First-principles data

When ZrTi₃N₄ (Pm-3m, #221) is calculated with r2SCAN meta-GGA, the r2SCAN resistivity of a square wire of width 8 nm at 300 K, including any spin-orbit correction is 27.5 μΩ-cm, the τ_Drude (300 K, r2SCAN, SOC-corrected where applicable) is 3.8 fs, the phonon contribution to the electrical resistivity at 77 K (Ziman formula) is 2.31 μΩ-cm, the r²SCAN intraband plasma frequency with spin-orbit coupling correction, if any is 7.57 eV, the r2SCAN phonon-limited temperature coefficient of resistivity α at 300 K with any correction for spin-orbit coupling is 0.409 % per K and the resistivity along the most resistive direction divided by that along the least resistive (r²SCAN, any spin-orbit correction included) is 1.00.
When ScRu2Al (P4/mmm) is calculated with r2SCAN meta-GGA, the r2SCAN resistivity of a square wire of width 8 nm at 300 K, including any spin-orbit correction is 15.2 μΩ-cm, the τ_Drude (300 K, r2SCAN, SOC-corrected where applicable) is 9.8 fs, the r2SCAN Ziman electron-phonon resistivity at 77 K, SOC-corrected where applicable is 1.96 μΩ-cm, the r²SCAN intraband plasma frequency with spin-orbit coupling correction, if any is 6.18 eV, the r2SCAN phonon-limited temperature coefficient of resistivity α at 300 K with any correction for spin-orbit coupling is 0.366 % per K and the resistivity along the most resistive direction divided by that along the least resistive (r²SCAN, any spin-orbit correction included) is 1.14.
We ran r2SCAN meta-GGA on La₅AsS₄ (I4/mmm, #139) and found that its r2SCAN resistivity of a square wire of width 8 nm at 300 K, including any spin-orbit correction is 36.5 μΩ-cm, its τ_Drude (300 K, r2SCAN, SOC-corrected where applicable) is 9.9 fs, its r2SCAN Ziman electron-phonon resistivity at 77 K, SOC-corrected where applicable is 3.93 μΩ-cm, its r²SCAN intraband plasma frequency with spin-orbit coupling correction, if any is 4.72 eV, its phonon-limited temperature coefficient of resistivity α (300 K) is 0.356 % per K and its resistivity along the most resistive direction divided by that along the least resistive (r²SCAN, any spin-orbit correction included) is 1.11.
When Sc₄S₃ (R-3m, #166) is calculated with r2SCAN meta-GGA, the r2SCAN resistivity of a square wire of width 8 nm at 300 K, including any spin-orbit correction is 124.9 μΩ-cm, the τ_Drude (300 K, r2SCAN, SOC-corrected where applicable) is 14.5 fs, the r2SCAN Ziman electron-phonon resistivity at 77 K, SOC-corrected where applicable is 13.11 μΩ-cm, the r²SCAN intraband plasma frequency with spin-orbit coupling correction, if any is 1.88 eV, the r2SCAN phonon-limited temperature coefficient of resistivity α at 300 K with any correction for spin-orbit coupling is 0.374 % per K and the resistivity anisotropy ρ_max/ρ_min is 1.26.